DFT results

At the GGA-PBEsol level, Ta on the Al site in wurtzite aluminum nitride (space group P6$_3$mc) (neutral, 2 unpaired electrons) shows a tantalum–nitrogen distance for the 3 closest nitrogen neighbors of 2.02 Å, a radial force constant k$_r$ between Ta and each of its 3 nearest N neighbours of 15.6 eV/Å², a distance between Ta and its 4th closest N neighbour of 2.20 Å and a Ta–N stretching force constant for the 4th nearest N atom of 6.9 eV/Å².